Crystal & Symmetry & Method & Hyperbolic bandwidth [eV] & Average interband ε₂ between 800 and 2500 nm \\
\hline
hexagonal NbPtGa & P6$_3$/mmc, #194 & r2SCAN & 0.00 & 34 \\
tetragonal Ca$_2$Cu$_4$AgGa$_3$ & P$\bar{4}$m2, #115 & r2SCAN & 0.00 & 39 \\
monoclinic YNi$_3$ZnAl & P2/m, #10 & r2SCAN & 0.00 & 33 \\
rhombohedral ScInO & R$\bar{3}$m, #166 & r2SCAN & 0.64 & 22 \\
orthorhombic CaYCu$_2$Ga$_4$ & Amm2, #38 & r2SCAN & 0.00 & 33 \\
orthorhombic CaAg$_3$Zn$_2$ & Cmcm, #63 & r2SCAN & 0.00 & 40 \\
tetragonal CaLa$_3$Mg$_2$ & P4/mmm, #123 & r2SCAN & 0.00 & 43 \\
Cu8AlSi2 & Immm & r2SCAN & 0.00 & 39 \\